Formula  System  Functional  Mean anion shift relative to the cation sublattice [angstrom]  Path-averaged dynamical charge of the anion [e]
polar o-ZrO₂ with 3.12% of the cations replaced by Zn and 1.56% of the O sites left vacant as compensation  (111) film at +2% biaxial strain, one quasi-random Zr31ZnO63 cell, uniform polarization reversal with the polar and spacer layers swapping roles  r2SCAN+rVV10  0.487  -1.96
Hf₀.₅Zr₀.₅O₂:(Ta,N) in the polar Pca2₁ phase, 12.5% cation-site Ta and 6.25% anion-site N  stress-free, one quasi-random Hf14Zr14Ta4O60N4 cell, uniform polarization reversal with the polar and spacer layers swapping roles  r2SCAN+rVV10  0.574  -2.02
ZrO₂:(Sc,H) in the polar Pca2₁ phase, 3.12% cation-site Sc and 1.56% anion-site H  stress-free, one quasi-random Zr31ScO63H cell, uniform polarization reversal with oxygen crossing the cation planes, through Pbcm  r2SCAN+rVV10  0.701  -1.99
polar orthorhombic (Pca21) HfO₂ with La on 6.25% of the cation sites and Nb on 6.25% of the cation sites  (001) film at 0% biaxial strain, one quasi-random Hf28La2Nb2O64 cell, uniform polarization reversal with oxygen crossing the cation planes, through Pbcm  r2SCAN+rVV10  0.710  -2.03
cerium-doped ZrO₂ in the polar Pca2_1 phase, Ce on 12.5% of cation sites  (001) film at 0% biaxial strain, one quasi-random Zr28Ce4O64 cell, uniform polarization reversal with oxygen crossing the cation planes, through Pbcm  r2SCAN+rVV10  0.760  -2.03
Li-Ta co-doped wurtzite AlN with 8.33% Li and 8.33% Ta on the cation sites  stress-free, one quasi-random Al40Li4Ta4N48 cell, uniform polarization reversal through the layered hexagonal structure  r2SCAN+rVV10  1.073  -2.98
polar orthorhombic (Pca21) ZrO₂ with Sc on 12.5% of the cation sites and Mo on 6.25% of the cation sites  stress-free, one quasi-random Zr26Sc4Mo2O64 cell, uniform polarization reversal through the tetragonal structure  r2SCAN+rVV10  0.528  -1.95
wz-ZnO with a cation-site Ca concentration of 8.33%  (0001) film at +1% biaxial strain, one quasi-random Zn44Ca4O48 cell, uniform polarization reversal through the layered hexagonal structure  r2SCAN+rVV10  1.133  -2.03
polar o-HfO₂ with 6.25% of the cations replaced by La and 1.56% of the O sites left vacant as compensation  (001) film at -3% biaxial strain, one quasi-random Hf30La2O63 cell, uniform polarization reversal with the polar and spacer layers swapping roles  r2SCAN+rVV10  0.593  -2.05
polar orthorhombic (Pca21) ZrO₂ with Sc on 6.25% of the cation sites and W on 3.12% of the cation sites  stress-free, one quasi-random Zr29Sc2WO64 cell, uniform polarization reversal with the polar and spacer layers swapping roles  r2SCAN+rVV10  0.567  -1.97
Li-Ta co-doped wurtzite GaN with 4.17% Li and 4.17% Ta on the cation sites  stress-free, one quasi-random Ga44Li2Ta2N48 cell, uniform polarization reversal through the layered hexagonal structure  r2SCAN+rVV10  1.264  -2.98
polar Pca2₁ phase of Hf₀.₅Zr₀.₅O₂ doped with N on 3.12% of anion sites and compensated by vacancies on 1.56% of O sites  (111) film at +2% biaxial strain, one quasi-random Hf16Zr16O61N2 cell, uniform polarization reversal with the polar and spacer layers swapping roles  r2SCAN+rVV10  0.498  -1.97